Simulation summary

Fm-3m TiC(100) on Pm-3m RbHgF3(100) by r2SCAN+rVV10 (remark: this method failed a lab check: work of separation) -> work per unit area to separate the interface into two free surfaces 1.97 J m-2
I-4 BPO4(100) on I-4 BAsO4(100) by r2SCAN+rVV10 -> work per unit area to separate the interface into two free surfaces 1.72 J m-2, shortest interatomic distance across the interface 1.46 Å, interface dipole 0.490 eV
TaN(10-10) (P-6m2)/cubic ZnTe(110) interface by r2SCAN+rVV10 (remark: this method failed a lab check: work of separation) -> work per unit area to separate the interface into two free surfaces 0.440 J m-2
tetragonal SnO2(100)/orthorhombic Ca2SnO4(101) interface, coincidence cell 2 by r2SCAN+rVV10 -> work per unit area to separate the interface into two free surfaces 1.39 J m-2, shortest interatomic distance across the interface 2.06 Å, interface dipole 2.14 eV